crystal & space group & functional & result \\
\hline
PbSrNa2Br6 & R3, no. 146 & r2SCAN & minimum optical phonon frequency ω_min at the Γ point (imaginary modes negative) 44.32 cm-1 \\
Ta4CN & C2/m, no. 12 & PBEsol & incompressibility 281 GPa \\